Simulation summary

1. molybdenum tetraboride (Immm), neutral F at an interstitial site (F<sub>i</sub>), 25-atom supercell: PBE density of states within about 0.4 eV of the Fermi energy 0.163 states/eV per atom
2. NbS<sub>2</sub>Se<sub>2</sub>Ta (P3m1), Br-for-Se substitution (Br<sub>Se</sub>) (site 1 of 4), 25% Br-doped: PBE+D3(BJ) (remark: doubtful) density of states within about 0.4 eV of the Fermi energy 0.554 states/eV per atom